With HSE06, we obtain for Hf on Ga's site next to In on Ga's site in β-Ga2O3 [C2/m] (remark: shallow levels aren't counted) an only stable charge of 1 e.

With HSE06, we obtain for a Sn atom occupying an In lattice site paired with a Si atom occupying an In lattice site in CuAu-I ordered InGaAs$_2$ (ordered mixed crystal) (remark: shallow levels aren't counted) an only stable charge of 2 e.

With HSE06, we obtain for interstitial H paired with substitutional Al in diamond cubic Si (remark: shallow levels aren't counted) an only stable charge of 0 e.

With HSE06, we obtain for a Sn atom occupying an In lattice site in monoclinic InGaZnO$_4$ [#10] (ordered mixed crystal) (remark: shallow levels aren't counted) an only stable charge of 1 e.